DFT results

r²SCAN run on In in Fm-3m finished: density of states within about 0.2 eV of the Fermi energy = 0.428 states/eV per atom, Fermi velocity averaged over the Fermi surface = 15.21 10⁵ m/s
PBE run on Pt-Pb compound PtPb in P6₃/mmc, (10-10) biaxial strain, ε∥ = +1%, ε⊥ = 0 finished: density of states within about 0.2 eV of the Fermi energy = 0.533 states/eV per atom, Fermi velocity averaged over the Fermi surface = 7.309 10⁵ m/s, total energy per atom referenced to zero strain = 2.942 meV per atom, average in-plane normal stress (+ tensile, − compressive) = 2.031 GPa